Calculated properties

At the r²SCAN level, TiNi2Ru (space group P4/mmm) shows a reflectance at a wavelength of 450 nm of 65 %, a reflectance at a wavelength of 550 nm of 65 %, a reflectance at a wavelength of 633 nm of 65 % and a reflectance at a wavelength of 650 nm of 65 %. At the r²SCAN level, Ga4Cu4Sr3 (space group I-43m) shows a reflectance at a wavelength of 450 nm of 54 %, a reflectance at a wavelength of 550 nm of 62 %, a reflectance at a wavelength of 633 nm of 56 % and a reflectance at a wavelength of 650 nm of 56 %. At the r²SCAN level, Zn4Mg3Sr2 (space group Cmce) shows a reflectance at a wavelength of 450 nm of 63 %, a reflectance at a wavelength of 550 nm of 71 %, a reflectance at a wavelength of 633 nm of 76 % and a reflectance at a wavelength of 650 nm of 76 %. At the r²SCAN level, IrRuMn6 (space group P4/m) shows a reflectance at a wavelength of 450 nm of 55 %, a reflectance at a wavelength of 550 nm of 58 %, a reflectance at a wavelength of 633 nm of 57 % and a reflectance at a wavelength of 650 nm of 57 %. According to r²SCAN, CaCo2GeC (space group Cmcm) has a reflectance at a wavelength of 450 nm of 48 %, a reflectance at a wavelength of 550 nm of 52 %, a reflectance at a wavelength of 633 nm of 51 % and a reflectance at a wavelength of 650 nm of 50 %. According to r²SCAN, Sc4Pd7Ga6 (space group Im-3m) has a reflectance at a wavelength of 450 nm of 40 %, a reflectance at a wavelength of 550 nm of 45 %, a reflectance at a wavelength of 633 nm of 56 % and a reflectance at a wavelength of 650 nm of 57 %. According to r²SCAN, MgSc4 (space group I4/mmm) has a reflectance at a wavelength of 450 nm of 48 %, a reflectance at a wavelength of 550 nm of 51 %, a reflectance at a wavelength of 633 nm of 54 % and a reflectance at a wavelength of 650 nm of 54 %. According to r²SCAN, GaMn2TiC2 (space group P63/mmc) has a reflectance at a wavelength of 450 nm of 50 %, a reflectance at a wavelength of 550 nm of 53 %, a reflectance at a wavelength of 633 nm of 54 % and a reflectance at a wavelength of 650 nm of 54 %. According to r²SCAN, Rh4Fe3 (space group I4/mmm) has a reflectance at a wavelength of 450 nm of 58 %, a reflectance at a wavelength of 550 nm of 60 %, a reflectance at a wavelength of 633 nm of 65 % and a reflectance at a wavelength of 650 nm of 65 %. According to r2SCAN+U, Sr2FeTiO6 (space group Fm-3m) has a reflectance at a wavelength of 450 nm of 17 %, a reflectance at a wavelength of 550 nm of 10 %, a reflectance at a wavelength of 633 nm of 6 % and a reflectance at a wavelength of 650 nm of 6 %. According to r²SCAN, Sr2Mg4AlSn3 (space group P-4m2) has a reflectance at a wavelength of 450 nm of 54 %, a reflectance at a wavelength of 550 nm of 50 %, a reflectance at a wavelength of 633 nm of 42 % and a reflectance at a wavelength of 650 nm of 42 %. According to r²SCAN, NiNbTi4 (space group P4/mmm) has a reflectance at a wavelength of 450 nm of 49 %, a reflectance at a wavelength of 550 nm of 59 %, a reflectance at a wavelength of 633 nm of 62 % and a reflectance at a wavelength of 650 nm of 63 %.